Calculated properties

PBEsol ΔSCF on r2SCAN+rVV10 geometries run on bare Cu(111), surface Cu atom (bonded to 9 Cu, and to N of the adsorbate; 0.3 Å above the adsorbate-free surface's top heavy atom; one of 2 alike) beside intact adsorbed Zr(NEtMe)4, coverage 0.67 per nm² (remark: its lab check passed, but had no case like this) finished: E_B(Cu 2p3/2) (E_F = 0, calibrated to one experimental line) = 932.56 eV, binding energy offset of the copper 2p3/2 photoemission peak from the substrate's own peak = -0.25 eV